Simulation summary

Formula; Symmetry; Functional; Result
Y3CoSn; P21/m; r²SCAN; "sizes of spin moments (with spin-orbit coupling, Co) 1.41 μB; net spin moment (with spin-orbit coupling) 2.04 μB per formula unit"
LiPaVO5; C2/c; r²SCAN; "sizes of spin moments (with spin-orbit coupling, V) 0.67 μB; net spin moment (with spin-orbit coupling) 0.99 μB per formula unit"
PtRuFeV; Pmmm; r²SCAN; "sizes of spin moments (with spin-orbit coupling, V) 1.40 μB; sizes of spin moments (with spin-orbit coupling, Fe) 3.11 μB; sizes of spin moments (with spin-orbit coupling, Ru) 0.87 μB; sizes of spin moments (with spin-orbit coupling, Pt) 0.17 μB; net spin moment (with spin-orbit coupling) 2.49 μB per formula unit"
Au2Pd3V; Cmmm; r²SCAN; sizes of spin moments (with spin-orbit coupling, V) 1.76 μB
MnTl2GeTe4; I-42m; r2SCAN+rVV10; sizes of spin moments (with spin-orbit coupling, Mn) 4.36 μB
Pu2PaBa3O9; C2/m; r2SCAN+U; sizes of spin moments (with spin-orbit coupling, Pu) 3.73 μB
YTaFe2; P4/mmm; r²SCAN; "sizes of spin moments (with spin-orbit coupling, Y) 0.20 μB; sizes of spin moments (with spin-orbit coupling, Ta) 0.43 μB; sizes of spin moments (with spin-orbit coupling, Fe) 2.41 μB; net spin moment (with spin-orbit coupling) 3.65 μB per formula unit"
MoTa4Se10; R3m; r2SCAN+rVV10; "sizes of spin moments (with spin-orbit coupling, Ta) 0.32 μB; net spin moment (with spin-orbit coupling) 2.56 μB per formula unit"